We ran r²SCAN on Cs3 I1 S4 Si1 Sr1 in C2/c and found that its calculated band gap is 3.7 eV.

We ran HSE06 on I1 K3 O1 in Pm$\bar{3}$m and found that its calculated band gap is 2.3 eV.